DFT results

transition state of the gas-phase reaction Si(CH3)2(N(CH3)2)2 + SiF(OH)(OSiH3)2 → Si(CH3)2(N(CH3)2)(OSiF(OSiH3)2) + HN(CH3)2, singlet path; second reactant: a molecular model of a silanol beside a fluoride; surface modeled: silica
functional: ωB97X-D3(BJ)
imag. freq. (abs. value): 88 cm-1
Σq_Hirshfeld (atoms of reactant 1): 0.39 e

α-cristobalite SiO2(101) with 2.4 OSiMe3 and 2.4 OH per nm², reaction O-H* + SiMe3(NMe2) → O-SiMe3* + HNMe2 (first ligand exchange), 1.63 nm² cell
functional: r2SCAN+rVV10
remark: this method missed its lab check on barriers
energy barrier measured from the adsorbed state: 0.55 eV
TS energy vs. separated reactants: 0.04 eV
Eb,rev referenced to the adsorbed products: 1.12 eV
overall energy barrier including desorption (largest rise from any state to a later one): 0.55 eV

AlN(0001) fully covered by NH₂ and NH₃ in a 3:1 ratio, one per top Al site, reaction N-H* + MoOCl4 → N-MoCl4(OH)*, supercell area 1.00 nm², p_gas = 10 Pa
functional: transition-state theory on r2SCAN+rVV10
remark: this method missed its lab check on sticking probabilities; an electron probably moves on adsorption; other bonds change too; the adsorbed molecule is an ion; the polar slab has an unscreened field; with estimated vibrations
log10 of the pre-exponential factor for the reaction from the adsorbed state in s⁻¹ at 250 °C: 11.6
log10(k/s⁻¹) from the adsorbed state at 250 °C: 1.0

SnO2 (P42/mnm) with W on 4.17% of the Sn sites (1.1×10²¹ cm⁻³), periodic array of neutral dopants, at the undoped r2SCAN lattice, no spin-orbit coupling
functional: HSE06 on r2SCAN geometries
remark: not checked against measurements; dopant states pin the Fermi level, so the carrier count is an estimate
EF − EC (rigid-band approximation, undoped host at the same electron concentration): 1.080 eV
D(EF) for rigid bands of the pure host at matched electron density: 1.4e+21 per eV per cm³